Q: What does MACE-MPA-0 (machine-learned potential) give for CIn2O in P-6m2?
A: The compression modulus is 96 GPa.

Task: estimate the PBEsol result for TaMoC2 in P4/mmm (on the lattice of ZrTaC2).
Answer: compression modulus 217 GPa

Q: What does PET-MAD-S 1.6 (machine-learned potential) give for NbMoCN in P3m1?
A: The compression modulus is 268 GPa.

Q: What does PET-MAD-S 1.6+D3(BJ) (machine-learned potential) give for 3C-germanium carbide?
A: The compression modulus is 184 GPa.